SCAN predicts that C8H6S2 (P21/c, no. 14) (uniaxially strained by -1.5% along [001]) has a conduction-band effective mass of 3.02 m0.

rSCAN gives YCoZn4 intermetallic (F-43m, no. 216) (pressurized to 2.5 GPa) (remark: doubtful: the gap is so narrow that the bands may be inverted) a conduction-band effective mass of 0.76 m0.

r²SCAN predicts that O9 P2 Ti2 (P21/c, no. 14) (uniaxially strained by +0.8% along [010]) (remark: doubtful) has a conduction-band effective mass of 5.56 m0.

r²SCAN gives ZnCdSn4O6 (zinc cadmium tin oxide) (Pm, no. 6) (pressurized to 2.5 GPa) a conduction-band effective mass of 0.73 m0.

LDA gives Tl2SeCl4Br2 (I4/mmm) (+3% biaxial strain in the (001) plane) a conduction-band effective mass of 0.54 m0.

HSE06 gives As3 B4 Ga2 Sb3 (P3m1, no. 156) a conduction-band effective mass of 0.19 m0.

r²SCAN predicts that Li10Zn4O9 (lithium zinc oxide) (P42/nmc, no. 137) (+1.5% equibiaxial strain in (001), other strain components zero) has a conduction-band effective mass of 0.51 m0.

GGA-PBEsol gives Y2TaNbO8 (yttrium tantalum niobium oxide) (P2, no. 3) a conduction-band effective mass of 2.46 m0.